Calculated properties

## clean Si(001)-(2×1) surface, neutral Sb atom on Si's site, 2.36 nm² supercell
r²SCAN+rVV10 results
remark: this method missed its lab check
E(layer 6) − E(layer 9): -0.13 eV

## clean Si(001)-2×1, calculated in a cell of four dimers, neutral Ge atom on Si's site, 1.18 nm² cell
r²SCAN+rVV10 results
remark: this method missed its lab check
segregation energy from the ninth atomic layer to the sixth atomic layer (negative if favourable): 0.00 eV

## clean strained-Si (001) surface (2×1, −3.0% in-plane strain), neutral Sn atom on Si's site, 2.22 nm² supercell
rev-vdW-DF2//r²SCAN+rVV10 results
remark: r2SCAN+rVV10 missed its lab check
E(layer 6) − E(layer 9): -0.03 eV